At the DFT-PBEsol level, SrGe2 in R-3m shows an E_form of -0.52 eV/atom.

According to r2SCAN+SOC, Ga2CuLaMg in No. 119 has a density of states N(E) averaged over approximately E_F ± 0.2 eV of 0.425 states/eV per atom.

According to HISS, Ge2Si5C5 in No. 156 has a density of states N(E) averaged over approximately E_F ± 0.4 eV of 0.083 states/eV per atom.

At the hybrid DFT (HSE06) level, a neutral Nb vacancy (site 1 of 2) in a sheet of SnTiNb2S8 (36-atom cell) (remark: doubtful) shows a workfunction of 5.75 eV.

At the DFT-PBEsol level, Ag substituting for In in Y2ZrInC in P4/mmm (1 in 6) shows a density of states N(E) averaged over approximately E_F ± 0.4 eV of 0.547 states/eV per atom.

According to hybrid DFT (HSE06), Cu at the Ta position in 1T-tantalum(IV) sulfide (1 of 9 replaced) has a density of states N(E) averaged over approximately E_F ± 0.4 eV of 0.304 states/eV per atom.

According to DFT (LDA), a (11-20) slab of ZnRh2Ba2 in No. 166 (4.4 Å thick) (remark: doubtful: it includes the strain energy of another functional's geometry) has a surface energy σ of 0.92 J/m2.

According to DFT (r2SCAN), MgCa4Te4S in No. 71 has a theoretical density of 4.078 g/cm3, an average distance from each atom to its closest neighbor of 2.993 angstrom, a lattice parameter a of 4.292 angstrom, a lattice parameter b of 6.303 angstrom, a unit cell dimension c of 21.89 angstrom and a mean interatomic distance between sulfur and its 6 nearest neighbouring atoms of 2.959 angstrom.

At the DFT (r2SCAN) level, a (11-20) slab of Zn2Hg2CdS5 in No. 160 (4.0 Å thick) shows a surface energy σ of 0.27 J/m2.

At the r2SCAN+rVV10 level, Cr at the Nb position in Al2Nb3C in No. 213 (1 of 24 replaced) (remark: doubtful: the moment doesn't fit the electron count, so bands are partly filled on this k-mesh) shows a net spin magnetization integrated over the cell of 2.401 Bohr magnetons and a largest atomic spin magnetic moment of 2.334 Bohr magnetons.

At the DFT (r2SCAN) level, Sn substituting for As in HfCo4As2 in P42/mnm (1 in 8) shows a ΔE_sub of 1.70 eV.

According to PET-OMat-S (machine-learned potential), the (110) surface of MnRh2Ga in Fm-3m (10.6 Å film) has a surface energy σ of 1.78 J/m2.